When the niobium tin platinum selenide NbSnPt2Se8 (#10) is calculated with r2SCAN+rVV10, the mean Nb-site bond distance (CN = 6) is 2.618 Å. We ran r2SCAN+rVV10 on the niobium manganese telluride NbMnTe4 (#10) and found that its mean Nb-site bond distance (CN = 6) is 2.799 Å.